DFT results

r2SCAN+U+rVV10 predicts that K2HgMnCl6 (P-1) has a principal component of the electric field gradient at the potassium site of -1.13 ×10²¹ V/m², a (Vxx − Vyy)/Vzz at the K site of 0.13, an absolute value of the nuclear quadrupole coupling constant of potassium of 1.65 MHz, a frequency of the uppermost K NQR line of 0.825 MHz, a principal component of the electric field gradient at the manganese site of -0.38 ×10²¹ V/m² and a (Vxx − Vyy)/Vzz at the Mn site of 0.24.